{"compound": "cadmium sulphide", "space_group": "R3m", "system": "(112̄0) slab, 4.1 Å thick film", "measured": "CdS (P63mc): electron affinity = 4.5 eV", "method": "r²SCAN", "electron affinity [eV]": 3.67}
{"compound": "VNi6Si", "space_group": "P4/mmm", "system": "Pt substituting for Ni (next to 8 Ni and 4 Si), 16.7% Pt", "method": "WC", "remark": "doubtful: the average over energy may be far from the value at the Fermi level itself, and can even change the other way", "density of states within about 0.4 eV of the Fermi level [states/eV per atom]": 0.886}
{"compound": "SrRuP", "space_group": "P4/nmm", "system": "(100) slab, 6.0 Å thick film", "method": "HSE", "calculated band gap [eV]": 0.00}
{"compound": "Rh₃Sn", "space_group": "P6₃/mmc", "method": "SCAN", "density of states within about 0.4 eV of the Fermi level [states/eV per atom]": 0.794}
{"compound": "ErPd₂Si₂", "space_group": "I4/mmm", "system": "(100) slab, 8.2 Å thick film", "method": "GGA-PBEsol", "density of states within about 0.2 eV of the Fermi level [states/eV per atom]": 1.823, "spin polarisation near the Fermi level [%]": -68.34, "largest spin moment on one atom [μB]": 2.535}
{"compound": "CoCu₂", "space_group": "P6̄m2", "system": "(112̄0) slab, 4.9 Å thick film", "method": "HSE", "remark": "doubtful", "spin polarisation near the Fermi level [%]": -5.94}
{"compound": "Y₂MnGa₃", "space_group": "P6₃/mmc", "method": "optB88-vdW", "remark": "doubtful: it includes the strain energy of another functional's geometry", "formation energy [eV per atom]": -0.47}
{"compound": "BaAgO2", "space_group": "P4/mmm", "system": "neutral Ag vacancy, 32-atom cell", "method": "GGA-PBEsol", "density of states within about 0.4 eV of the Fermi level [states/eV per atom]": 0.518}